L12 Ni3Sn [Pm-3m]
functional: MS2
average Fermi velocity: 1.519 10⁵ m/s